Calculated properties

- CIN (#129): PET-MAD-S 1.6+D3(BJ) (machine-learned potential) frequency of the lowest Γ-point optical mode (negative values denote imaginary frequencies) 53.03 1/cm
- Hg$_4$Zn$_2$Se$_5$Te (#156): PET-MAD-S 1.6 (machine-learned potential) frequency of the lowest Γ-point optical mode (negative values denote imaginary frequencies) 17.80 1/cm
- Ba$_2$Al$_2$O$_5$ (#71): MACE-MPA-0 (machine-learned potential) frequency of the lowest Γ-point optical mode (negative values denote imaginary frequencies) -47.14 1/cm
- C20H14N2O8 (P-1), at 4 GPa: r2SCAN+D3(BJ) frequency of the lowest Γ-point optical mode (negative values denote imaginary frequencies) 57.92 1/cm
- Rh4Pd5 (I4/mmm): PET-OMat-S (machine-learned potential) frequency of the lowest Γ-point optical mode (negative values denote imaginary frequencies) 123.4 1/cm
- Y2CoMnCSi2 (Cm): SevenNet-0 (machine-learned potential) frequency of the lowest Γ-point optical mode (negative values denote imaginary frequencies) 122.8 1/cm
- Fe$_2$O$_3$ (#206): PBEsol (remark: doubtful) frequency of the lowest Γ-point optical mode (negative values denote imaginary frequencies) -273.5 1/cm
- 2H-LiTaSe$_2$: r2SCAN frequency of the lowest Γ-point optical mode (negative values denote imaginary frequencies) 39.21 1/cm